Simulation summary

## CoGaF₆ in R3̄, no. 148
r²SCAN results
remark: doubtful: two programs disagree under PBEsol
density of states within about 0.2 eV of the Fermi energy: 0.653 states/eV per atom

## Si₅C in P3m1, no. 156, ε_biax = +1.6% in the (0001) plane
GGA-PBEsol results
atomic volume: 17.0 Å³ per atom

## B7P2As3Sb2 in R3m, +3.6% biaxial strain in the (11-20) plane
PET-MAD-S 1.6 (machine-learned potential) results
atomic volume: 15.2 Å³ per atom

## RhAl₃S₆ in R3̄, no. 148, -0.8% strain applied along the [0001] axis
LDA results
theoretical minimum direct energy gap: 0.944 eV

## Mo2RhIr in Pmmm
PET-OMAD-S (machine-learned potential) results
atomic volume: 14.4 Å³ per atom

## SnGeSiO6 in P312
MACE-MPA-0+D3(BJ) (machine-learned potential) results
remark: without LO-TO splitting
maximum zone-center phonon frequency (no LO-TO splitting): 771 cm⁻¹

## BiSbO₄ (bismuth antimonate) in P1, no. 1
r²SCAN results
heat of formation: -1.30 eV/atom

## In₄AlP₄Bi in Imm2, no. 44
r²SCAN results
D_calc: 5.090 g/cm^3
mean nearest-neighbour (NN) spacing: 2.554 Å
cell parameter a: 4.219 Å
b: 4.219 Å
unit cell dimension c: 30.02 Å
mean bond length between the Al site and its 4 nearest neighbours: 2.434 Å

## Ba₂SmZrO₆ in C2/m, no. 12
MACE-MPA-0 (machine-learned potential) results
lowest zone-centre optic mode frequency (negative when imaginary): 48.91 cm⁻¹

## W4Si3Ge5 in Imm2
BEEF-vdW results
atomic volume: 14.8 Å³ per atom

## TaVGa2 in Amm2, -0.8% biaxial strain in the (001) plane
MS-PBEl results
density of states within about 0.2 eV of the Fermi energy: 0.322 states/eV per atom
average electron speed at the Fermi level: 3.724 10⁵ m/s
strain energy per atom: 1.704 meV/atom
average in-plane stress (σxx + σyy)/2 (tensile > 0): -2.148 GPa

## WPt₃ in Pm3̄m, no. 221
HISS results
atomic volume: 15.0 Å³ per atom

## FrGaS₂ in C2/c, no. 15
r²SCAN results
conduction-band effective mass: 0.29 mₑ

## In3TeS2 in C2/m
evGW@r²SCAN results
theoretical E_gap: 1.83 eV

## chalcopyrite-type CuPN₂
LDA results
theoretical E_gap: 1.87 eV

## Hg₆S₂Te₃Se in Cm, no. 8, in the Cd₆S₂Te₃Se lattice
GGA-PBEsol results
remark: without LO-TO splitting
maximum zone-center phonon frequency (no LO-TO splitting): 249 cm⁻¹

## Ge₃SnO₆ in R3̄, no. 148
MACE-MPA-0 (machine-learned potential) results
atomic volume: 12.7 Å³ per atom

## Ga2Al2As3Sb in Cmm2
HSE06 results
distance from antimony to the furthest atom in its first coordination sphere: 2.604 Å

## RbCa₂Cl₅ in Immm, no. 71, at 6 GPa
r²SCAN+D3(BJ) results
remark: without LO-TO splitting
maximum zone-center phonon frequency (no LO-TO splitting): 328 cm⁻¹

## La₂AgAu in R3m, no. 160
HSE06 results
theoretical E_gap: 0.00 eV

## LaAgMo2O8 in I-4, at 5 GPa
MACE-MPA-0 (machine-learned potential) results
atomic volume: 13.7 Å³ per atom

## La₂Zn₃ in P3̄m1, no. 164
LDA (VWN) results
density of states within about 0.2 eV of the Fermi energy: 0.798 states/eV per atom

## W₄V₂CN₅ in P3m1, no. 156
PET-OMAD-S (machine-learned potential) results
remark: without LO-TO splitting
maximum zone-center phonon frequency (no LO-TO splitting): 769 cm⁻¹

## CsInW2O8 in P-3m1, -3% biaxial strain in the (10-10) plane
HSE06 results
theoretical E_gap: 6.24 eV